LDA predicts that Ba2Zn2SiIn (P-6m2) has a formation energy from the elements of -0.3 eV per atom.
GGA-PBEsol predicts that CaMgTl2BrCl5 (P1) (at 1 GPa) has a lattice parameter a of 6.952 angstrom, a unit cell dimension b of 6.953 angstrom, a lattice parameter c of 7.248 angstrom, a density of 4.690 g/cm3, an average nearest-neighbor distance ⟨dNN⟩ of 2.645 angstrom and a shortest Ca nearest-neighbour distance of 2.649 angstrom.
HISS predicts that indium niobate (P2/c) has a calculated E_gap of 5.8 eV.
optPBE-vdW predicts that BeO (P42/mnm) (+4.5% biaxial strain in the (110) plane, other dimensions held) has a strain energy Es of 42.75 meV/atom and a half-trace of the in-plane stress tensor (compression negative) of 19.36 GPa.